{"compound": "Mg2Hg3S4Se", "space_group": "I-4m2", "method": "GGA-PBEsol", "elastic constant C13 [GPa]": 50.64, "elastic constant C33 [GPa]": 65.51, "elastic constant C44 [GPa]": 24.00, "Poisson's ratio (Hill average)": 0.370, "longitudinal speed of sound in a polycrystal [km/s]": 3.705, "transverse speed of sound in a polycrystal [km/s]": 1.680}
{"compound": "Mg2SnTe4", "space_group": "I-42m", "method": "BLYP+D3(BJ)", "elastic constant C13 [GPa]": 27.93, "elastic constant C33 [GPa]": 44.67, "elastic constant C44 [GPa]": 18.28, "Poisson's ratio (Hill average)": 0.317, "longitudinal speed of sound in a polycrystal [km/s]": 3.048, "transverse speed of sound in a polycrystal [km/s]": 1.579}
{"compound": "Ta2Mn4GeSi", "space_group": "P4/mmm", "method": "r²SCAN", "remark": "doubtful: it relaxed to a cell whose proportions differ from the given one's by over 8%", "elastic constant C13 [GPa]": 4.41, "elastic constant C33 [GPa]": 314.6, "elastic constant C44 [GPa]": 69.70, "largest spin moment on one atom [μB]": 2.627, "Poisson's ratio (Hill average)": 0.059, "longitudinal speed of sound in a polycrystal [km/s]": 3.800}
{"compound": "SrGeS2", "space_group": "P4/mmm", "method": "LDA", "elastic constant C13 [GPa]": 17.01, "elastic constant C33 [GPa]": 158.5, "elastic constant C44 [GPa]": 19.46, "Poisson's ratio (Hill average)": 0.261, "longitudinal speed of sound in a polycrystal [km/s]": 5.237, "transverse speed of sound in a polycrystal [km/s]": 2.980}
{"compound": "Zr2ZnAl", "space_group": "P4/mmm", "method": "SOGGA", "elastic constant C13 [GPa]": 94.25, "elastic constant C33 [GPa]": 153.0, "elastic constant C44 [GPa]": 94.91, "Poisson's ratio (Hill average)": 0.312, "longitudinal speed of sound in a polycrystal [km/s]": 5.312, "transverse speed of sound in a polycrystal [km/s]": 2.775}
{"compound": "TiCr2Ag9", "space_group": "P4/mmm", "system": "constrained to the TiCr2Pt9 lattice", "method": "r²SCAN", "elastic constant C13 [GPa]": 197.6, "elastic constant C33 [GPa]": 227.2, "elastic constant C44 [GPa]": 83.48, "largest spin moment on one atom [μB]": 4.016, "Poisson's ratio (Hill average)": 0.402, "longitudinal speed of sound in a polycrystal [km/s]": 5.051}
{"compound": "SrPb2Te3", "space_group": "P-3m1", "method": "GGA-PBEsol", "elastic constant C13 [GPa]": 32.92, "elastic constant C33 [GPa]": 60.58, "elastic constant C44 [GPa]": 38.32, "median energy of the optical transitions [eV]": 2.825, "Poisson's ratio (Hill average)": 0.262, "longitudinal speed of sound in a polycrystal [km/s]": 3.201}
{"compound": "MnPd2PtNi4", "space_group": "P4/mmm", "method": "HSE", "elastic constant C13 [GPa]": 108.2, "elastic constant C33 [GPa]": 193.0, "elastic constant C44 [GPa]": 94.75, "largest spin moment on one atom [μB]": 4.306, "Poisson's ratio (Hill average)": 0.295, "longitudinal speed of sound in a polycrystal [km/s]": 4.630}
{"compound": "NaScAsH", "space_group": "P63mc", "method": "GGA-PBEsol", "elastic constant C13 [GPa]": 25.39, "elastic constant C33 [GPa]": 49.15, "elastic constant C44 [GPa]": 28.02, "Poisson's ratio (Hill average)": 0.285, "longitudinal speed of sound in a polycrystal [km/s]": 4.856, "transverse speed of sound in a polycrystal [km/s]": 2.661}
{"compound": "Sc4TiCd5", "space_group": "P4/mmm", "method": "r²SCAN", "elastic constant C13 [GPa]": 65.06, "elastic constant C33 [GPa]": 99.45, "elastic constant C44 [GPa]": 65.98, "largest spin moment on one atom [μB]": 1.145, "Poisson's ratio (Hill average)": 0.296}
{"compound": "Be2CuScTe4", "space_group": "I-42m", "system": "on the lattice of Be2CuGaTe4", "method": "GGA-PBEsol", "elastic constant C13 [GPa]": 66.38, "elastic constant C33 [GPa]": 91.90, "elastic constant C44 [GPa]": 6.73, "Poisson's ratio (Hill average)": 0.433, "longitudinal speed of sound in a polycrystal [km/s]": 3.882, "transverse speed of sound in a polycrystal [km/s]": 1.331}
{"compound": "Mg6STe5", "space_group": "P3m1", "method": "GGA-PBEsol", "elastic constant C13 [GPa]": 28.36, "elastic constant C33 [GPa]": 59.26, "elastic constant C44 [GPa]": 10.12, "median energy of the optical transitions [eV]": 5.043, "Poisson's ratio (Hill average)": 0.362, "longitudinal speed of sound in a polycrystal [km/s]": 3.871}
{"compound": "Mg3STe2", "space_group": "P3m1", "method": "r²SCAN", "elastic constant C13 [GPa]": 29.47, "elastic constant C33 [GPa]": 70.06, "elastic constant C44 [GPa]": 12.82, "Poisson's ratio (Hill average)": 0.343, "longitudinal speed of sound in a polycrystal [km/s]": 4.308, "transverse speed of sound in a polycrystal [km/s]": 2.108}
{"compound": "SrSi4O9", "space_group": "P-6c2", "method": "r²SCAN", "elastic constant C13 [GPa]": 99.30, "elastic constant C33 [GPa]": 328.9, "elastic constant C44 [GPa]": 69.99, "Poisson's ratio (Hill average)": 0.272, "longitudinal speed of sound in a polycrystal [km/s]": 8.574, "transverse speed of sound in a polycrystal [km/s]": 4.797}
{"compound": "Fe7Pb", "space_group": "I4/mmm", "method": "GGA-PBEsol", "elastic constant C13 [GPa]": 157.2, "elastic constant C33 [GPa]": 210.5, "elastic constant C44 [GPa]": 110.7, "largest spin moment on one atom [μB]": 2.524, "Poisson's ratio (Hill average)": 0.325, "longitudinal speed of sound in a polycrystal [km/s]": 5.159}
{"compound": "AuPb", "space_group": "P63/mmc", "method": "optB88-vdW", "elastic constant C13 [GPa]": 45.45, "elastic constant C33 [GPa]": 94.98, "elastic constant C44 [GPa]": 20.75, "Poisson's ratio (Hill average)": 0.382, "longitudinal speed of sound in a polycrystal [km/s]": 2.475, "transverse speed of sound in a polycrystal [km/s]": 1.081}
{"compound": "RePt2SSe5", "space_group": "P3m1", "method": "rVV10", "elastic constant C13 [GPa]": 31.79, "elastic constant C33 [GPa]": 41.83, "elastic constant C44 [GPa]": 23.17, "largest spin moment on one atom [μB]": 0.842, "Poisson's ratio (Hill average)": 0.276}
{"compound": "HfReSe3Te", "space_group": "P3m1", "method": "rVV10", "elastic constant C13 [GPa]": 16.57, "elastic constant C33 [GPa]": 45.63, "elastic constant C44 [GPa]": 14.80, "largest spin moment on one atom [μB]": 0.815, "Poisson's ratio (Hill average)": 0.259}
{"compound": "AuPbSeF", "space_group": "P4/nmm", "system": "constrained to the AgPbSeF lattice", "method": "r²SCAN", "elastic constant C13 [GPa]": 54.99, "elastic constant C33 [GPa]": 72.33, "elastic constant C44 [GPa]": 21.07, "Poisson's ratio (Hill average)": 0.360, "longitudinal speed of sound in a polycrystal [km/s]": 3.004, "transverse speed of sound in a polycrystal [km/s]": 1.404}
{"compound": "TaRh", "space_group": "P4/mmm", "method": "GGA-PBEsol", "elastic constant C13 [GPa]": 193.6, "elastic constant C33 [GPa]": 421.0, "elastic constant C44 [GPa]": 123.3, "Poisson's ratio (Hill average)": 0.340, "longitudinal speed of sound in a polycrystal [km/s]": 5.021, "transverse speed of sound in a polycrystal [km/s]": 2.474}
{"compound": "Nb3VTe8", "space_group": "P-6m2", "method": "r²SCAN+D3(BJ)", "elastic constant C13 [GPa]": 17.19, "elastic constant C33 [GPa]": 37.94, "elastic constant C44 [GPa]": 16.15, "largest spin moment on one atom [μB]": 1.483, "Poisson's ratio (Hill average)": 0.240}
{"compound": "CsLi2Cl3", "space_group": "P-4m2", "method": "LDA", "elastic constant C13 [GPa]": 24.29, "elastic constant C33 [GPa]": 33.03, "elastic constant C44 [GPa]": 17.08, "Poisson's ratio (Hill average)": 0.316, "longitudinal speed of sound in a polycrystal [km/s]": 3.793, "transverse speed of sound in a polycrystal [km/s]": 1.969}
{"compound": "Co3Ru4Cu5", "space_group": "P3m1", "method": "r²SCAN", "elastic constant C13 [GPa]": 112.5, "elastic constant C33 [GPa]": 344.1, "elastic constant C44 [GPa]": 70.32, "largest spin moment on one atom [μB]": 1.966, "Poisson's ratio (Hill average)": 0.299, "longitudinal speed of sound in a polycrystal [km/s]": 5.766}
{"compound": "Mn2PtPdNi2", "space_group": "P4/mmm", "method": "GGA-PBEsol", "elastic constant C13 [GPa]": 165.1, "elastic constant C33 [GPa]": 201.1, "elastic constant C44 [GPa]": 108.8, "largest spin moment on one atom [μB]": 3.559, "Poisson's ratio (Hill average)": 0.341, "longitudinal speed of sound in a polycrystal [km/s]": 4.869}